{"formula": "In3AgIrTi3", "sg": "#174", "xc": "r2SCAN+SOC", "formation energy [eV per atom]": -0.38}
{"formula": "TiHfSi", "sg": "#46", "xc": "DFT-r2SCAN", "formation energy [eV per atom]": -0.73}